Task: estimate the SevenNet-l3i5 (machine-learned potential) result for PtNiAl3 [P3m1].
Answer: mean atomic volume 15.0 Å^3/atom

Q: What does r2SCAN+SOC give for the PdAsS (001) surface [P213] (t_film = 11.8 Å) (remark: doubtful: it includes the strain energy of another functional's geometry)?
A: The surface energy per unit area is 0.49 J m-2.

Task: estimate the HSEsol result for the (100) surface of RbSnCl3 [P21/m] (16.5 Å film).
Answer: calculated minimum vertical band gap 4.146 eV

Q: What does r2SCAN+D3(BJ) give for ScGa3Al3N7 [R3m]?
A: The εs is 31.0.

Task: estimate the rVV10 result for a free-standing 2D crystal of TaSiTe [P4/nmm] (2L).
Answer: calculated energy band gap 0.00 eV

Q: What does AM05 give for P incorporated on the O sublattice in alpha-cristobalite GeO2 (site fraction 1/16) (remark: doubtful: it includes the strain energy of another functional's geometry)?
A: The ΔE_sub is 4.29 eV.

Q: What does r2SCAN-L give for Ta2AgAl3 [P63/mmc]?
A: The density of electronic states g(E) within roughly 0.4 eV on either side of the Fermi level is 0.273 states/eV per atom.

Q: What does HSE give for the VPd5 (010) surface [Cmmm] (t_film = 17.1 Å)?
A: The calculated energy band gap is 0.00 eV.